First-principles data

Task: estimate the PET-MAD-S 1.6 (machine-learned potential) result for rhombohedral Ga7PAs6 [R3m, #160] ((0001) plane strained biaxially by -2.4%).
Answer: energy relative to the unstrained cell 13.08 meV/atom and mean in-plane stress, positive in tension -4.018 GPa

Q: What does HSE06@PBE give for tetragonal ordered AuGa0.5Al0.5S2 [I-4, #82] (at a pressure of 3 GPa)?
A: The computed smallest direct gap is 1.337 eV.

Q: What does PBE+D3 give for CaZn2P2 [P-3m1] (-0.75% biaxial strain in the (11-20) plane)?
A: The computed smallest direct gap is 1.067 eV.

Task: estimate the PBEsol result for orthorhombic ordered PbHf0.5Ti0.5O3 [Pmm2, #25].
Answer: lattice constant a 4.024 Å, lattice constant b 7.945 Å, lattice constant c 4.202 Å, density 9.105 g/cm³, mean distance to the nearest neighbour 2.041 Å and shortest distance from Pb to another atom 2.473 Å

Q: What does RPBE give for trigonal ordered WS0.75Se1.25 [P3m1, #156] (ordered P3m1 structure with 25% unlike-atom pairs)?
A: The computed band gap is 0.62 eV.

Experiment gives unstrained RbH (6-coordinated) a bulk modulus of 10 GPa.
Q: What does PBEsol give for cubic RbH [Fm-3m, #225] (at the lattice parameters of KH)?
A: The bulk modulus is 23 GPa.

Q: What does PBEsol give for monoclinic ordered Sc0.625Al0.375N [C2/m, #12]?
A: The hole mass (harmonic mean over directions) is 0.423 m_e.

Task: estimate the PBE result for orthorhombic TaScBa2O6 [Amm2, #38].
Answer: volume 14.5 Å³/atom

Q: What does PBE give for rhombohedral ordered Ga0.75Al0.25As0.5Sb0.5 [R3m, #160] ((0001) plane strained biaxially by +0.75%)?
A: The strain normal to the (0001) plane is -0.377 %.

Task: estimate the SevenNet-l3i5 (machine-learned potential) result for orthorhombic Cu5AgPt2 [Cmmm, #65] ((010) plane strained biaxially by +0.75%).
Answer: energy relative to the unstrained cell 0.764 meV/atom and mean in-plane stress, positive in tension 1.172 GPa

Q: What does PBE give for Pt5InSi [P4/mmm]?
A: The energy of formation is -0.53 eV/atom.

Q: What does PBEsol give for a sheet of Ga2SeS?
A: The mean in-plane Young's modulus of the sheet is 75.99 N/m.